gas-phase reaction Y(tBu)3 → YH(tBu)2 + Me2C=CH2 / transition-state theory on CCSD(T)//PBE0-D3(BJ) (remark: not checked against measurements; the saddle lies below the separated products) / log10 of the high-pressure rate constant in s⁻¹ (200 °C) 6.8 / log10 of the high-pressure rate constant in s⁻¹ (300 °C) 7.9 / log10 of the high-pressure rate constant in s⁻¹ (400 °C) 8.7
substitutional N at the O site in a-InGaZnO with In:Ga:Zn = 1:1:4, O site originally coordinated by two Ga at 1.84 and 1.88 Å and two Zn at 2.02 and 2.25 Å / HISS (remark: a learned potential made the glass; not checked against measurements, and a related check on crystals missed; one site in one model; includes a lasting rearrangement of the glass) / transition level below conduction band (+1/-1) 1.12 eV / transition level above valence band (+1/-1) 2.13 eV
aqueous [Cu(CH2N5)2(H2O)3], square pyramidal, doublet, ligand bound by 2 ring N; ligand, in any protonation state: 5-aminotetrazolate / B3LYP-D4/C-PCM with 12 explicit outer waters / mean bond length from Cu to the ligand's ring N 1.976 Å / mean bond length from Cu to water 2.135 Å / number of hydrogen bonds donated to the outer waters 4 / number of hydrogen bonds accepted from the outer waters 6
first-order saddle point on the gas-phase ligand-exchange pathway from RhCl(PF3)2 + SiH2Cl2 to RhH(PF3)2 + SiHCl3, singlet pathway, elementary step 2 of 2 / ωB97X-D3(BJ) / Rh-Cl distance (bond that the reaction breaks) 2.38 Å / Rh-Cl Mayer bond order (bond that the reaction breaks) 0.54 / Si-H distance (bond that the reaction breaks) 2.79 Å / Si-H Mayer bond order (bond that the reaction breaks) 0.00 / Rh-H distance (bond that the reaction forms) 1.59 Å / Rh-H Mayer bond order (bond that the reaction forms) 0.80
amorphous Si3N4 with 4.3 NH2 and 4.3 NH per nm², reaction N-H* + Ru(acac)3 → N-Ru(acac)2* + Hacac (Ru(acac)3 = tris(acetylacetonato)ruthenium), 2.33 nm² cell, gas at 10 Pa / transition-state theory on r2SCAN+rVV10 (remark: not checked against measurements; its edge-sharing tetrahedra may be unusually reactive; one patch of a glass that a learned potential made; the slab has a lower form) / Arrhenius activation energy of desorption of the gaseous product (250 °C) 0.79 eV / log10 of the prefactor of desorption of the gaseous product in s⁻¹ (250 °C) 19.2 / log10 of the rate constant of desorption of the gaseous product in s⁻¹ (250 °C) 11.5
oxygen vacancy in amorphous Ga–Zn–O (Ga:Zn = 1:5), independent structural model 5 with 150 atoms / HSE06 + transition-state theory with r2SCAN prefactors (remark: a learned potential made the glass; not checked against measurements) / activation energy of the defect's diffusivity (charge +2, 100 to 400 °C) 1.48 eV / log10 of the diffusivity's Arrhenius prefactor in cm²/s (charge +2, 100 to 400 °C) -1.4
amorphous HfO<sub>2</sub> with 6.7×10¹⁴ OH/cm², reaction [C4H9S]* + HfCl4 → Cl* + [C4H9S]HfCl3 at a full inhibitor layer of butanethiol (bound by BuSH + OH* → C4H9S* + H2O; 3.3 per nm²), less one molecule per cell,, 1.19 nm² surface unit cell, gas-phase pressure of 10 Pa / transition-state theory on HSE06-D3(BJ)//r2SCAN+rVV10 (remark: not checked against measurements; from a constrained structure, not a true saddle; one patch of a glass that a learned potential made; the constraint may raise the top; the separated products may be too high; with estimated vibrations) / log10 of the net rate per site in s⁻¹, ignoring competing reactions (150 °C) -11.8 / log10 of the net rate per site in s⁻¹, ignoring competing reactions (250 °C) -5.8 / log10 of the net rate per site in s⁻¹, ignoring competing reactions (350 °C) -1.7
Si<sub>3</sub>H<sub>8</sub>(a) → SiH<sub>3</sub>SiHSiH<sub>3</sub>(a) + H(a) on the Si-terminated (10-12) face of NbSi<sub>2</sub> / r2SCAN+rVV10//rev-vdW-DF2 (remark: not checked against measurements) / reaction energy (each species adsorbed separately) -0.85 eV
underdense amorphous InGaZnO<sub>4</sub> of density 4.75 g/cm³, In atom (bonded to 6 O at 2.07 to 2.31 Å), quenched structure 5, no defects / LAK on r2SCAN geometries (remark: such values missed their lab check, which had only other elements; a learned potential made the glass) / quadrupole coupling C_Q of ¹¹⁵In 216 MHz
amorphous Al<sub>2</sub>O<sub>3</sub> with 7.2×10¹⁴ OH/cm², MoOCl4 adsorbed on a full inhibitor layer of (dimethylamino)trimethylsilane (bound by SiMe3(NMe2) + H* → SiC3H9* + C2H7N; 2.7 per nm²), less one molecule per cell,, supercell area of 1.11 nm² / r2SCAN+rVV10 (remark: one patch of a glass that a learned potential made; the slab has a lower form) / shortest distance from the molecule's Cl to the surface's H 2.39 Å / height of the precursor's Mo above the undisturbed layer's top heavy atom -0.4 Å / net Bader charge of the adsorbed molecule -0.06 e
α-cristobalite SiO<sub>2</sub>(101) slab bearing 4.9 single silanols (≡Si-OH) per square nanometer of surface, band of the antisymmetric Hf-O stretch of O bonded to two Hf (mixed with the motion of the slab's own bonds; one mode per cell) at the reacting site after the step Hf-O-H* + HfCl4 → Hf-O-HfCl3* + HCl (earlier: HfCl4 binds at O-H and loses Cl as HCl, then H2O replaces the grafted group's Cl with OH, releasing HCl (three times)), simulation cell of 1.6 nm² / DFT-PBEsol (remark: such values missed their lab check in r2SCAN+rVV10; the product may have lower forms; less sure, as it couples to atoms that were held) / harmonic wavenumber 681 cm-1
nonpolar o-phase (Pbcn) ZrO<sub>2</sub> (101) film with 8 layers of metal ions and vacuum on both sides, orientation given in the axes of a 5.0 × 5.6 × 5.2 Å cell, both faces clean / PBEsol on r2SCAN+rVV10 geometries (remark: not checked against measurements) / energy of the crystal that it was cut from relative to the bulk monoclinic (P21/c) phase 159.5 meV per cation
the reaction CH2NH2* → CH2NH* + H* on Si-terminated IrSi(011) (axes b < a < c) / harmonic transition-state theory on optB88-vdW//rev-vdW-DF2 (remark: the same calculation in rev-vdW-DF2 missed its lab check on barriers) / log10 of the forward rate constant in s⁻¹ (200 °C) 4.4 / log10 of the forward rate constant in s⁻¹ (300 °C) 5.9 / log10 of the forward rate constant in s⁻¹ (400 °C) 7.0 / log10 of the backward rate constant in s⁻¹ (300 °C, per site at unit coverages) 5.9
amorphous multicomponent oxide with In, Ga and Zn cations in a mole ratio of 2:1:2, O atom (of those within 4 Å) whose 1s level changes most at an O vacancy (charge +2) / r2SCAN with half a core hole (remark: such values missed their lab check; a learned potential made the glass; some sites include a lasting rearrangement of the glass) / shift of the centroid of the O K-edge absorption (relative to the same atom without the defect, mean over 16 sites) -0.10 eV / shift of the centroid of the O K-edge absorption (relative to the same atom without the defect, lowest of 16 sites) -0.76 eV / shift of the centroid of the O K-edge absorption (relative to the same atom without the defect, highest of 16 sites) 0.23 eV / scatter (1σ) of the shift of the centroid of the O K-edge absorption (over 16 sites) 0.27 eV
2×1-reconstructed Si(100) with both atoms of each dimer terminated by one H apiece, reaction SiMe3(NMe2) → SiMe3* + NMe2* (opening one of the surface's Si-Si bonds; SiMe3(NMe2) = (dimethylamino)trimethylsilane), 1.18 nm² surface unit cell, gas-phase pressure of 10 Pa / transition-state theory on HSE06-D3(BJ)//r2SCAN+rVV10 (remark: r2SCAN+rVV10 missed its lab check on sticking probabilities; with estimated vibrations) / log10 of the rate constant of the reaction from the adsorbed state in s⁻¹ (250 °C) -9.9
InP(110) + 16.3 H/nm² (adsorbed on the bare surface), cell area 1.47 nm² / HSE06//r2SCAN+rVV10 (remark: a rebuilt layer, which a real surface needn't reach; r2SCAN+rVV10 missed its lab check on level shifts) / highest occupied level of the slab's upper half (relative to vacuum) -4.64 eV / lowest unoccupied level of the slab's upper half (relative to vacuum) -2.13 eV
Mo<sub>2</sub>N (space group No. 141), free-standing [100] NW (diameter 0.57 nm), 9 atoms per unit cell, composition Mo<sub>6</sub>N<sub>3</sub>, T = 300 K, transport along the wire axis / RPBE on rescaled r2SCAN geometries (remark: not checked against measurements; partly reconstructed from the ideal cut; gapped, so only thermal carriers conduct and the value is very unsure) / ballistic conductance 0.0697 G₀ / ballistic conductance per cross-sectional area 0.0210 ×10¹⁵ S/m² / ratio to the bulk's ballistic conductance per area 0.0228 / ratio to the bulk's conductivity (at the same constant relaxation time) 0.0068
Mn at the Σ7(321)[-111] symmetric tilt GB in fcc Rh, substituted for Rh, areal solute concentration 3.7 atoms/nm² / DFT (r2SCAN) / shortest Mn-Rh distance 2.67 Å / Bader charge of the Mn solute 0.90 e / expansion normal to the boundary, relative to the clean one 0.00 Å / magnetic moment of the Mn solute 3.73 μB
Hf(CH3NCH2)(N(CH3)2) adsorbed on Si-terminated HfSi(210) (axes b < c < a) / rev-vdW-DF2 (remark: this method missed its lab check) / formation energy (against Hf(s), CH4(g), NH3(g) and H2(g)) 1.61 eV
gas-phase reaction LaF2 → LaF + F / a collision-limit estimate on CCSD(T)//PBE0-D3(BJ) (remark: not checked against measurements) / log10 of an upper bound on the high-pressure rate constant in s⁻¹ (200 °C) -53.3 / log10 of an upper bound on the high-pressure rate constant in s⁻¹ (300 °C) -41.4 / log10 of an upper bound on the high-pressure rate constant in s⁻¹ (400 °C) -32.9
loss of one Br ligand from Al(CH<sub>3</sub>CH(CH<sub>2</sub>)CH<sub>3</sub>)Br<sub>2</sub>* to form Al(CH<sub>3</sub>CH(CH<sub>2</sub>)CH<sub>3</sub>)Br* and Br* on Al<sub>3</sub>Ti(110) with Al termination / r2SCAN+rVV10//rev-vdW-DF2 (remark: the same calculation in rev-vdW-DF2 missed its lab check; the top lies below the separated reactants or products) / activation barrier from the adsorbed reactant 0.11 eV / energy of the transition state relative to the gas-phase reactant -1.96 eV
gas-phase dissociation B(OiPr) → B + OiPr / r2SCAN-D4//ωB97X-D3(BJ) (remark: not checked against measurements) / bond dissociation energy at 0 K 6.14 eV
gas-phase reaction AlMe2(NMe2) → AlMe2 + NMe2 / r2SCAN-D4//PBE0-D3(BJ) (remark: not checked against measurements) / bond dissociation enthalpy at 298 K 369.1 kJ/mol
free-standing rutile (P42/mnm) TiO<sub>2</sub>(101) slab with 6 cation layers, under +2% biaxial strain, clean surfaces / r2SCAN+rVV10 (remark: not checked against measurements) / mean bond length of O bound to 2 cations (at the surface) 1.84 Å / mean Bader charge of O bound to 2 cations (at the surface) -1.10 e / mean bond length of O bound to 3 cations (at the surface) 2.03 Å / mean Bader charge of O bound to 3 cations (at the surface) -1.21 e